First-principles data

| Compound | Space group | Case | experiment | Method | Remark | Ionization potential [eV] |
|---|---|---|---|---|---|---|
| Rb2AgCl7 | C2/m | (010) surface, 6.9 Å film | - | DFT-HSE06 | - | 7.76 |
| ZnTe | R-3m | sheet, 2 layers | ZnTe (cubic): ionisation energy 5.76 eV (298 K, photoelectric threshold) | DFT (LDA) | - | 4.99 |
| MgLaCuP₂ | P3m1 | (112̄0) surface, 4.1 Å thick film | - | DFT-PBEsol | - | 3.74 |
| thortveitite-type Ca₂As₂O₇ | - | (110) surface, 11.1 Å thick film | - | DFT-r2SCAN | doubtful: the cells may differ in a second way, such as a distortion that only some of them made, so their differences needn't come from the stated change | 6.86 |